Calculated properties

Within r²SCAN+rVV10, the band of the Hf-O stretch of OH bonded to Hf (mixed with the bend of OH bonded to Hf; the lower in wavenumber of 2 such; 2 modes per cell) at the reacting site before the step Hf-O-H* + ZrCl4 → Hf-O-ZrCl3* + HCl (earlier: HfCl4 binds at O-H and loses Cl as HCl, then H2O replaces the grafted group's Cl with OH, releasing HCl (three times)) on α-cristobalite SiO2(101) with 4.9 single silanols per nm² (1.6 nm² cell) (remark: such values missed their lab check in r2SCAN+rVV10) is found to have a minimum harmonic wavenumber among the band's modes of 536 cm-1, a harmonic wave number of the uppermost mode in the band of 551 cm-1, a harmonic frequency ω seen with the IR field perpendicular to the surface plane of 538 cm-1 and an infrared absorption wavenumber (harmonic approx., in-plane field) of 546 cm-1.

Within r²SCAN+rVV10, the band of the bend of CH bonded to two C and Ru (mixed with the C-C stretch of CH bonded to two C and Ru; the 4th highest in wavenumber of 6 such; 2 modes per cell) at the reacting site after the step RuCp2 → Ru(C5H5)* + C5H5* on uncovered (111) face of iridium (cell covering 1.0 square nanometres) (remark: such values missed their lab check in r2SCAN+rVV10; the product may have lower forms) is found to have a minimum harmonic wavenumber among the band's modes of 1013 cm-1 and a harmonic wave number of the uppermost mode in the band of 1024 cm-1.

Within r²SCAN+rVV10, the band of the antisymmetric deformation of CH3 bonded to Si (6 modes per cell) at the reacting site after the step N-H* + SiMe3(NMe2) → N-SiMe3* + HNMe2 on amine-functionalized monoclinic HfO2(001) (3.8 bridging NH2 per nm², 3.8 bridging OH per nm²) (cell covering 1.1 square nanometres) (remark: such values missed their lab check in r2SCAN+rVV10; the product may have lower forms) is found to have a minimum harmonic wavenumber among the band's modes of 1431 cm-1 and a harmonic wave number of the uppermost mode in the band of 1462 cm-1.

Within r²SCAN+rVV10, the band of the symmetric C-H stretch of CH3 bonded to Si (3 modes per cell) at the reacting site after the step SiMe3(NMe2) → SiMe3* + NMe2* on uncovered (111) face of gold (cell covering 1.2 square nanometres) (remark: such values missed their lab check in r2SCAN+rVV10; the real surface's full reconstruction is left out; the product may have lower forms) is found to have a minimum harmonic wavenumber among the band's modes of 2987 cm-1 and a harmonic wave number of the uppermost mode in the band of 2996 cm-1.

The band of the antisymmetric deformation of CH3 bonded to Si (6 modes per cell) at the reacting site after the step O-H* + SiMe3(NMe2) → O-SiMe3* + HNMe2 on hydroxylated α-Al2O3(1-102), with 4.1 terminal OH and 4.1 bridging OH per nm² (1.2 nm² cell) was studied in r²SCAN+rVV10 (remark: such values missed their lab check in r2SCAN+rVV10; the product may have lower forms), where its minimum harmonic wavenumber among the band's modes equals 1434 cm-1 and its harmonic wave number of the uppermost mode in the band equals 1477 cm-1.

The band of the bend of SiH bonded to three Si (4 modes per cell) at the reacting site after the step AsH3(g) → AsH2* + H* (at two bonded surface atoms (bare Ge and bare Ge)) on H-terminated Si(110) (apart from the reaction site) (cell covering 1.3 square nanometres) was studied in r²SCAN+rVV10 (remark: the product may have lower forms), where its minimum harmonic wavenumber among the band's modes equals 610 cm-1 and its harmonic wave number of the uppermost mode in the band equals 660 cm-1.

Within r²SCAN+rVV10, the band of the symmetric N-C stretch of CH3 bonded to N (3 modes per cell) at the reacting site after the step S-H* + Hf(NMe2)4 → S-Hf(NMe2)3* + HNMe2 on (2×1)-reconstructed Ge(100) surface with each dimer capped by one SH and one H and all SH on the same side of the row (cell covering 1.3 square nanometres) (remark: the product may have lower forms) is found to have a minimum harmonic wavenumber among the band's modes of 962 cm-1, a harmonic wave number of the uppermost mode in the band of 979 cm-1, a harmonic frequency ω seen with the IR field perpendicular to the surface plane of 969 cm-1 and an infrared absorption wavenumber (harmonic approx., in-plane field) of 964 cm-1.